Sb2Te3 [P-3m1]; r²SCAN+D3(BJ); unit-cell edge length a: 4.262 Å; unit cell dimension c: 10.60 Å; D_calc: 6.238 g/cc; nearest-neighbor distance averaged over all atoms: 3.026 Å; average interlayer spacing: 10.60 Å; vs experimental value: Sb2Te3 (tetradymite, R-3m): density 6.44 g/cm³
As2O3 [C2]; HSE12s; calculated VBM–CBM gap: 4.7 eV; vs experimental value: As2O3 (phase not stated): band gap 4.0 eV (approximate value)
ordered Hf0.6Ti0.4N(001) [I4/mmm], 11.0 Å thick film; HSE (remark: doubtful); work function φ: 2.1 eV
Cu4Ni4Pd [I4/mmm]; PBEsol+DMFT; largest long-lived d-shell local moment in the paramagnetic state: 0.330 Bohr magnetons; largest equal-time local magnetic moment of any d shell: 1.012 Bohr magnetons; effective mass enhancement: 2.232
AgAlHg2S4 [I-42m], Pb at the Ag position, 1 out of 5; HSE; calculated largest gap near EF: 1.516 eV; calculated HOMO-LUMO gap: 0.000 eV
As3MnRh6Si [P-6m2], neutral As on the Rh site (4-fold site), 33-atom simulation cell; r²SCAN; density of states N(E) averaged over approximately EF ± 0.4 eV: 0.451 states/eV per atom; spin polarization near the Fermi level: -6.47 %; net spin magnetization integrated over the cell: 13.65 Bohr magnetons; maximum local spin moment: 4.483 Bohr magnetons
C2Ge2Si3 [Cm], neutral C on the Ge site (site 1 of 4), 42 atoms per supercell, pure elements as reference; PET-OMat-S (machine-learned potential); defect formation energy: -1.1 eV
CsN4RbV2 [F-43m]; BEEF-vdW; longitudinal sound speed in the polycrystalline material: 6.054 km s⁻¹; aggregate shear-wave velocity VS: 3.129 km s⁻¹; ΘD (elastic): 395.0 K